DFT results

## alpha-Al2O3 [R-3c], N on O's site next to Zn on Al's site, charge +1, spin 1/2, about C1 symmetry, nucleus: Al with 6 O at 1.83 to 1.99 Å, 2.87 Å from the atom with the most spin
r2SCAN on HSE06 geometries results
remark: this charge is never the stable one
quadrupole coupling eQVzz/h of ²⁷Al: 4.88 MHz
net spin on the atom (in its Voronoi cell): 0.007 electrons

## wurtzite aluminium nitride, S(N)-Ca(Al) associate, charge +1, spin 1/2, about Cs symmetry, nucleus: Al with 4 N at 1.85 to 1.97 Å, 1.97 Å from the atom with the most spin
r2SCAN on HSE06 geometries results
quadrupole coupling eQVzz/h of ²⁷Al: 10.1 MHz
net spin on the atom (in its Voronoi cell): -0.003 electrons